Computed values

Crystal	Symmetry	Method	r2SCAN high-frequency relative permittivity
MgBe4TeSe4	P21	DFT (r2SCAN)	5.63